According to LDA, a (11-20)-oriented surface of rhombohedral Cu$_3$Ni (R-3m) (7.4 Å film) has an average distance from each atom to its closest neighbor of 2.384 angstrom, a film thickness (nucleus to nucleus) of 6.052 angstrom and a shortest interatomic distance of 2.307 angstrom.

According to HSE06, orthorhombic Ge$_2$Si (Pmn2$_1$) has a calculated smallest direct gap of 1.223 eV.